Simulation summary

Crystal & Symmetry & System & Theory & Remark & Volume [Å³/atom] \\
\hline
Ru3Mo3Al2 & R32 & - & rev-vdW-DF2 & - & 14.7 \\
NiRhCoAl & Pmmm, orthorhombic & - & HISS & doubtful: it relaxed to a cell whose proportions differ from the given one's by over 8% & 12.8 \\
PtSi3C3Sn & Pm & - & DFT (r2SCAN) & - & 13.7 \\
In$_4$BSb$_5$ & Imm2, orthorhombic & (001) plane strained biaxially by +1% & DFT-PBEsol & - & 30.9 \\